Computed values

We ran r²SCAN on Bi3 In5 S12 (space group C2/m, no. 12) and found that its average phonon frequency of the Bi atoms is 71 cm-1, its average phonon frequency of the In atoms is 113 cm-1 and its average phonon frequency of the S atoms is 225 cm-1. When Cu1 Rb1 Se4 Sm2 (space group Cmcm, no. 63) is calculated with r2SCAN+rVV10 and r2SCAN, the electron Fröhlich parameter α$_{e}$ is 1.77, the e⁻ polaron binding energy is 39 meV, the polaron mass for electrons is 0.90 m_e, the Fröhlich polaron coupling constant for holes is 1.76, the hole polaron binding energy is 39 meV and the effective mass of the hole polaron is 0.90 m_e. When Ho1 O6 Rh1 Sr3 (space group R$\bar{3}$c, no. 167) (absolute temperature 600 K) is calculated with r²SCAN, the frequency below which phonons contribute 50% of κ$_{L}$ in 100 nm grains is 76 cm-1 and the frequency below which phonons contribute 90% of κ$_{L}$ in 100 nm grains is 203 cm-1. When Fe2 O12 S4 Sr1 (space group P2/m, no. 10) is calculated with r2SCAN+U, the averaged Sr self-IFC is 86 N/m, the averaged Fe self-IFC is 237 N/m, the averaged S self-IFC is 668 N/m and the averaged O self-IFC is 273 N/m. We ran r2SCAN+SOC on holes in Hf1 O4 Ti1 (space group P1, no. 1) and found that its thermopower at 600 K for a doping level of 1e+18 cm⁻³ is 804 μV/K, its thermopower at 600 K for a doping level of 1e+19 cm⁻³ is 606 μV/K, its thermopower at 600 K for a doping level of 1e+20 cm⁻³ is 409 μV/K and its thermopower at 600 K for a doping level of 1e+21 cm⁻³ is 220 μV/K. When holes in Cd1 Se1 Te1 Zn1 (space group I2$_{1}$2$_{1}$2$_{1}$, no. 24) is calculated with r2SCAN+SOC (remark: The undoped crystal's own electrons and holes change the coefficient by 10 μV/K or more up to 10¹⁸ per cm³ at 900 K, and the second set's often at heavier doping and lower temperature too. Those values hang on the gap, and on giving electrons and holes the same relaxation time. r2SCAN usually makes a gap too narrow. HSE06 gives these bands a gap of 1.41 eV), the largest ratio of power factor to scattering time at room temperature is 5.7 ×10¹⁰ W/(m K² s), the largest ratio of power factor to scattering time at 600 K is 19 ×10¹⁰ W/(m K² s) and the largest ratio of power factor to scattering time at 900 K is 38 ×10¹⁰ W/(m K² s). We ran r²SCAN on Mg2 O8 Se3 (space group C2/c, no. 15) (absolute temperature 300 K) and found that its frequency below which phonons contribute 50% of κ$_{L}$ in 100 nm grains is 58 cm-1 and its frequency below which phonons contribute 90% of κ$_{L}$ in 100 nm grains is 267 cm-1. In the lab, CuAlO2 (R-3m) shows a thermal conductivity of 3.5 W/(m K) (delafossite, 298 K) and a thermal conductivity of 3.5 W/(m K) (delafossite, 298 K, bulk material). When delafossite CuAlO$_{2}$ (space group R$\bar{3}$m, no. 166) (absolute temperature 300 K) is calculated with r²SCAN, the lattice thermal conductivity along the a axis is 56 W/(m·K), the b-direction phonon thermal conductivity k$_{ph}$ is 56 W/(m·K) and the κ$_{lat}$ (c axis) is 75 W/(m·K). We ran r²SCAN on CuPt-ordered GaAlAs$_{2}$ (space group R3m, no. 160) and found that its maximum longitudinal piezoelectric stress coefficient is 0.18 C/m2, its longitudinal piezoelectric d constant maximised over direction is 1.5 pC/N, its max. piezo charge constant d (shear mode) is 2.7 pC/N, its unsigned hydrostatic piezo coefficient d$_{h}$ is 0.0 pC/N, its largest longitudinal piezoelectric voltage constant is 14.6 mV m/N and its largest squared electromechanical coupling coefficient for thickness vibration is 0.2 %. We ran r²SCAN on BaHgSnS4 (space group Ama2) (remark: signs depend on the cell's orientation) and found that its nonlinear optical coefficient d$_{32}$ is -11.6 pm/V, its nonlinear optical coefficient d$_{33}$ is 8.21 pm/V and its nonlinear optical coefficient d$_{31}$ is 5.94 pm/V. We ran r²SCAN on Cr3 Ga1 S5 (space group P1, no. 1) (remark: has imaginary modes; without LO-TO splitting) and found that its maximum zone-center phonon frequency (no LO-TO splitting) is 384 cm-1. We ran r²SCAN on Ba3 O5 S1 Sc2 (space group P4/mmm, no. 123) (absolute temperature 300 K) and found that its 50% thermal conductivity accumulation frequency is 76 cm-1 and its 90% thermal conductivity accumulation frequency is 336 cm-1.